Computed values

Compound, Symmetry, Method, Result
Gd3ONS2, C2/m, r2SCAN, average partial charge on gadolinium by Bader partitioning 1.96 e; average partial charge on oxygen by Bader partitioning -1.37 e; average partial charge on nitrogen by Bader partitioning -1.74 e; average partial charge on sulfur by Bader partitioning -1.38 e
ZrGeCl₆, "C2/m, No. 12", r2SCAN+rVV10, average partial charge on zirconium by Bader partitioning 2.43 e; average partial charge on germanium by Bader partitioning 1.24 e; average partial charge on chlorine by Bader partitioning -0.61 e
AcMg₄In₂ intermetallic, "R-3m, No. 166", r2SCAN, average partial charge on actinium by Bader partitioning 1.50 e; average partial charge on magnesium by Bader partitioning 1.22 e; average partial charge on indium by Bader partitioning -3.19 e
CoNi₃Cu intermetallic, "R3m, No. 160", r2SCAN, average partial charge on cobalt by Bader partitioning 0.13 e; average partial charge on nickel by Bader partitioning -0.05 e; average partial charge on copper by Bader partitioning 0.02 e
Na₂PbPuSe₄ (sodium lead plutonium selenide), "P2/m, No. 10", r2SCAN+rVV10, average partial charge on sodium by Bader partitioning 0.86 e; average partial charge on lead by Bader partitioning 0.95 e; average partial charge on plutonium by Bader partitioning 1.82 e; average partial charge on selenium by Bader partitioning -1.12 e
WMo₁₄Al intermetallic, "P4/mmm, No. 123", r2SCAN, average partial charge on tungsten by Bader partitioning -0.17 e; average partial charge on molybdenum by Bader partitioning -0.06 e; average partial charge on aluminum by Bader partitioning 1.02 e
Li₄Pa₃PuS₈ (lithium protactinium plutonium sulfide), "R-3m, No. 166", r2SCAN, average partial charge on lithium by Bader partitioning 0.91 e; average partial charge on protactinium by Bader partitioning 1.97 e; average partial charge on plutonium by Bader partitioning 1.58 e; average partial charge on sulfur by Bader partitioning -1.39 e
Ce₂Ir₃Cu intermetallic, "R-3m, No. 166", r2SCAN, average partial charge on cerium by Bader partitioning 1.38 e; average partial charge on iridium by Bader partitioning -0.92 e; average partial charge on copper by Bader partitioning 0.00 e
Sr₈P₅Te, "I-4, No. 82", r2SCAN+rVV10, average partial charge on strontium by Bader partitioning 1.39 e; average partial charge on phosphorus by Bader partitioning -1.94 e; average partial charge on tellurium by Bader partitioning -1.47 e
SrMnN₃ (strontium manganese nitride), "Cmcm, No. 63", r2SCAN, average partial charge on strontium by Bader partitioning 1.57 e; average partial charge on manganese by Bader partitioning 1.34 e; average partial charge on nitrogen by Bader partitioning -0.97 e
TiPdSb (titanium palladium antimonide), "P-62m, No. 189", r2SCAN, average partial charge on titanium by Bader partitioning 1.30 e; average partial charge on palladium by Bader partitioning -0.70 e; average partial charge on antimony by Bader partitioning -0.60 e
Sr₆Zn₂In intermetallic, "Immm, No. 71", r2SCAN, average partial charge on strontium by Bader partitioning 1.07 e; average partial charge on zinc by Bader partitioning -1.80 e; average partial charge on indium by Bader partitioning -2.55 e
CdFe2I8, C2/m, r2SCAN+U+rVV10, average partial charge on cadmium by Bader partitioning 0.90 e; average partial charge on iron by Bader partitioning 1.14 e; average partial charge on iodine by Bader partitioning -0.40 e
HfZr₂PdCu₂Al₃, "Amm2, No. 38", r2SCAN, average partial charge on hafnium by Bader partitioning 1.49 e; average partial charge on zirconium by Bader partitioning 1.49 e; average partial charge on palladium by Bader partitioning -3.16 e; average partial charge on copper by Bader partitioning -2.24 e; average partial charge on aluminum by Bader partitioning 1.06 e
Na2Ni(CO3)(PO4), P1, r2SCAN+U, average partial charge on sodium by Bader partitioning 0.90 e; average partial charge on nickel by Bader partitioning 1.50 e; average partial charge on carbon by Bader partitioning 2.38 e; average partial charge on phosphorus by Bader partitioning 3.87 e; average partial charge on oxygen by Bader partitioning -1.36 e
Rb₂NpI₄Cl₂, "C2/m, No. 12", r2SCAN+U, average partial charge on rubidium by Bader partitioning 0.87 e; average partial charge on neptunium by Bader partitioning 2.10 e; average partial charge on iodine by Bader partitioning -0.62 e; average partial charge on chlorine by Bader partitioning -0.68 e
Ti₄NiN₂ (titanium nickel nitride), "Cmcm, No. 63", r2SCAN, average partial charge on titanium by Bader partitioning 1.41 e; average partial charge on nickel by Bader partitioning -1.89 e; average partial charge on nitrogen by Bader partitioning -1.88 e
ScAg7Zn5, Imm2, r2SCAN, average partial charge on scandium by Bader partitioning 1.62 e; average partial charge on silver by Bader partitioning -0.32 e; average partial charge on zinc by Bader partitioning 0.12 e
Ti₆Pd₅Ge (titanium palladium germanide), "Cmmm, No. 65", r2SCAN, average partial charge on titanium by Bader partitioning 1.24 e; average partial charge on palladium by Bader partitioning -1.28 e; average partial charge on germanium by Bader partitioning -1.01 e
Hf₅TaC₄ (hafnium tantalum carbide), "C2/m, No. 12", r2SCAN, average partial charge on hafnium by Bader partitioning 1.37 e; average partial charge on tantalum by Bader partitioning 1.94 e; average partial charge on carbon by Bader partitioning -2.19 e
Ba₂Pd₇In₁₂ intermetallic, "P-6, No. 174", r2SCAN, average partial charge on barium by Bader partitioning 1.25 e; average partial charge on palladium by Bader partitioning -0.86 e; average partial charge on indium by Bader partitioning 0.30 e
HoPdZn, P-62m, r2SCAN, average partial charge on holmium by Bader partitioning 1.57 e; average partial charge on palladium by Bader partitioning -1.39 e; average partial charge on zinc by Bader partitioning -0.19 e
Cs₃Au₂O₄ (cesium gold oxide), "C2, No. 5", r2SCAN, average partial charge on cesium by Bader partitioning 0.84 e; average partial charge on gold by Bader partitioning 0.81 e; average partial charge on oxygen by Bader partitioning -1.03 e
K₂SnTe₃ (potassium tin telluride), "Cmce, No. 64", r2SCAN+rVV10, average partial charge on potassium by Bader partitioning 0.79 e; average partial charge on tin by Bader partitioning 0.79 e; average partial charge on tellurium by Bader partitioning -0.79 e
La₅Rh₂Ag₂ intermetallic, "Cmce, No. 64", r2SCAN, average partial charge on lanthanum by Bader partitioning 1.21 e; average partial charge on rhodium by Bader partitioning -1.70 e; average partial charge on silver by Bader partitioning -1.32 e
K2BaBe2F8, R-3m, r2SCAN, average partial charge on potassium by Bader partitioning 0.90 e; average partial charge on barium by Bader partitioning 1.75 e; average partial charge on beryllium by Bader partitioning 1.78 e; average partial charge on fluorine by Bader partitioning -0.89 e
YPtAuGa₂ intermetallic, "P4/nmm, No. 129", r2SCAN, average partial charge on yttrium by Bader partitioning 1.83 e; average partial charge on platinum by Bader partitioning -1.72 e; average partial charge on gold by Bader partitioning -0.88 e; average partial charge on gallium by Bader partitioning 0.38 e
Cs₃BaHg₂Cl₉ (cesium barium mercury chloride), "P-3m1, No. 164", r2SCAN+rVV10, average partial charge on cesium by Bader partitioning 0.89 e; average partial charge on barium by Bader partitioning 1.58 e; average partial charge on mercury by Bader partitioning 0.97 e; average partial charge on chlorine by Bader partitioning -0.69 e
Na2LiAsBr6, R3, r2SCAN+rVV10, average partial charge on sodium by Bader partitioning 0.87 e; average partial charge on lithium by Bader partitioning 0.91 e; average partial charge on arsenic by Bader partitioning 1.06 e; average partial charge on bromine by Bader partitioning -0.62 e
Sr2MgCu, Amm2, r2SCAN, average partial charge on strontium by Bader partitioning 1.17 e; average partial charge on magnesium by Bader partitioning -0.25 e; average partial charge on copper by Bader partitioning -2.09 e
LiSiSe₂, "P-1, No. 2", r2SCAN, average partial charge on lithium by Bader partitioning 0.91 e; average partial charge on silicon by Bader partitioning 1.63 e; average partial charge on selenium by Bader partitioning -1.27 e
NaAlTeS, "Cc, No. 9", r2SCAN+rVV10, average partial charge on sodium by Bader partitioning 0.86 e; average partial charge on aluminum by Bader partitioning 2.20 e; average partial charge on tellurium by Bader partitioning -1.45 e; average partial charge on sulfur by Bader partitioning -1.61 e